Calculated properties

[B2GP-PLYP-D3(BJ)//ωB97X-D3(BJ)] gas-phase dissociative ionization e⁻ + Ru(EtCp)(CO) → Ru(EtCp) + CO⁺ + 2 e⁻ (remark: not checked against measurements): thermochemical threshold energy at 0 K = 16.57 eV
[B2GP-PLYP-D3(BJ)//ωB97X-D3(BJ)] the gas-phase ion-pair formation e⁻ + GeEt3Cl → GeEt3⁺ + Cl⁻ + e⁻ (remark: not checked against measurements): thermochemical threshold energy at 0 K = 7.03 eV
[PBE0-D3(BJ)//ωB97X-D3(BJ)] gas-phase dissociative electron attachment e⁻ + InCl2(dmae) → InCl2⁻ + dmae, dmae: 2-dimethylaminoethoxo (remark: not checked against measurements): thermochemical threshold energy at 0 K = 0.49 eV
[CCSD(T)//ωB97X-D3(BJ)] electron-induced dipolar dissociation of gaseous PO2I into PO2⁻ and I⁺ (remark: not checked against measurements): thermochemical threshold energy at 0 K = 9.00 eV
[r²SCAN-D4//ωB97X-D3(BJ)] the gas-phase dissociative electron attachment e⁻ + BHI → BI + H⁻ (remark: not checked against measurements): thermochemical threshold energy at 0 K = 2.50 eV
[CCSD(T)//ωB97X-D3(BJ)] the gas-phase dissociative ionization e⁻ + SiF3(NH3) → SiF2(NH3) + F⁺ + 2 e⁻ (remark: not checked against measurements): thermochemical threshold energy at 0 K = 21.60 eV
[r²SCAN-D4//ωB97X-D3(BJ)] PF3⁻ formation from Rh(CO)(PF3) by gas-phase DEA with loss of neutral Rh(CO) (remark: not checked against measurements): thermochemical threshold energy at 0 K = 2.00 eV
[PBE0-D3(BJ)//ωB97X-D3(BJ)] gas-phase ion-pair formation e⁻ + Si(nBu)Cl3 → Si(nBu)Cl2⁺ + Cl⁻ + e⁻ (remark: not checked against measurements): thermochemical threshold energy at 0 K = 7.93 eV
[CCSD(T)//ωB97X-D3(BJ)] the gas-phase dissociative electron attachment e⁻ + Se(NEtMe)(OH) → Se(OH) + NEtMe⁻ (remark: not checked against measurements): thermochemical threshold energy at 0 K = 1.68 eV
[PBE0-D3(BJ)//ωB97X-D3(BJ)] gas-phase dissociative ionization e⁻ + B(NMe2) → B⁺ + NMe2 + 2 e⁻ (remark: not checked against measurements): thermochemical threshold energy at 0 K = 13.75 eV
[PBE0-D3(BJ)//ωB97X-D3(BJ)] dissociative ionization of gas-phase SiF2ClBr by electron impact to give SiFClBr⁺ + F + 2e⁻ (remark: not checked against measurements): thermochemical threshold energy at 0 K = 14.53 eV
[B2GP-PLYP-D3(BJ)//ωB97X-D3(BJ)] gas-phase ion-pair formation e⁻ + ZrMe(OMe) → Zr(OMe)⁺ + CH3⁻ + e⁻ (remark: not checked against measurements; a ground state's spin is unsure): thermochemical threshold energy at 0 K = 8.71 eV
[ωB97M-V//ωB97X-D3(BJ)] gas-phase ion-pair formation e⁻ + SiH2=NH → SiH2N⁺ (rearranged) + H⁻ + e⁻, parent molecule: silanimine (remark: not checked against measurements): thermochemical threshold energy at 0 K = 10.94 eV
[ωB97M-V//ωB97X-D3(BJ)] gas-phase dissociative ionization e⁻ + Si(CH2SiMe3)F3 → Si(CH2SiMe3)F2⁺ (rearranged) + F + 2 e⁻ (remark: not checked against measurements): thermochemical threshold energy at 0 K = 12.44 eV
[ωB97M-V//ωB97X-D3(BJ)] the gas-phase dissociative ionization e⁻ + TiF4 → TiF3⁺ + F + 2 e⁻ (remark: not checked against measurements): thermochemical threshold energy at 0 K = 15.04 eV
[PBE0-D3(BJ)//ωB97X-D3(BJ)] dissociative ionization of gas-phase MoH2F3 by electron impact to give MoHF3⁺ + H + 2e⁻ (remark: not checked against measurements): thermochemical threshold energy at 0 K = 11.20 eV
[CCSD(T)//ωB97X-D3(BJ)] gas-phase ion-pair formation e⁻ + GeMe(OH)2 → Ge(OH)2⁺ + CH3⁻ + e⁻ (remark: not checked against measurements): thermochemical threshold energy at 0 K = 10.70 eV
[B2GP-PLYP-D3(BJ)//ωB97X-D3(BJ)] gas-phase dissociative ionization e⁻ + Ta(NEtMe)3 → Ta(NEtMe)2 + NEtMe⁺ (rearranged) + 2 e⁻ (remark: not checked against measurements): thermochemical threshold energy at 0 K = 8.95 eV
[r²SCAN-D4//ωB97X-D3(BJ)] gas-phase dissociative electron attachment e⁻ + Ir(C5Me5)(C2H4) → Ir(C2H4) + C5Me5⁻ (remark: not checked against measurements): thermochemical threshold energy at 0 K = 2.83 eV
[B2GP-PLYP-D3(BJ)//ωB97X-D3(BJ)] gas-phase dissociative electron attachment e⁻ + MgCp(NCO) → MgCp⁻ + NCO (remark: not checked against measurements): thermochemical threshold energy at 0 K = 4.04 eV
[r²SCAN-D4//ωB97X-D3(BJ)] gas-phase DEA reaction TiHF + e⁻ → TiH + F⁻ (remark: not checked against measurements): thermochemical threshold energy at 0 K = 3.04 eV
[CCSD(T)//ωB97X-D3(BJ)] gas-phase dissociative electron attachment e⁻ + AlH(OMe)2 → AlH(OMe)⁻ + OCH3 (remark: not checked against measurements): thermochemical threshold energy at 0 K = 3.82 eV
[PBE0-D3(BJ)//ωB97X-D3(BJ)] electron-impact ion-pair formation from gas-phase AlHCl2 giving AlCl2⁺ and H⁻ (remark: not checked against measurements): thermochemical threshold energy at 0 K = 10.71 eV
[r²SCAN-D4//ωB97X-D3(BJ)] gas-phase dissociative electron attachment e⁻ + iPr → C3H6 + H⁻, parent molecule: isopropyl radical (remark: not checked against measurements): thermochemical threshold energy at 0 K = 1.08 eV